hydroxylated α-cristobalite SiO2(101) (single silanols, 4.9 OH/nm²), C atom (in C9H23HfN3; bonded to 3 H and N; C-N 1.45 Å; one of 2 alike) of the adsorbed product of the step O-Hf(NEtMe)3* + H → O-Hf(NEtMe)2(NMeCHMe)* + H2 (earlier: Hf(NEtMe)4 binds at O-H and loses NEtMe as HNEtMe), coverage = 0.61/nm2 by r²SCAN+rVV10 (remark: the product may have lower forms) -> smallest bond length d(C–H) 1.09 angstrom, longest C-H bond distance 1.10 angstrom, z coordinate relative to the highest non-hydrogen atom of the slab without adsorbate 3.8 angstrom
Ru(0001), with a quarter layer of O in hcp hollows (2×2), C atom (bonded to 3 H, and to Ru of the surface) of intact adsorbed AlMe3, coverage 0.99 per nm² by r²SCAN+rVV10 (remark: partly dissociated, with a bond stretched by over 18%; at best metastable, as a reacted form is lower) -> smallest bond length d(C–H) 1.09 angstrom, longest C-H bond distance 1.11 angstrom, C–Ru bond length to the surface 2.22 angstrom, z coordinate relative to the highest non-hydrogen atom of the slab without adsorbate 1.1 angstrom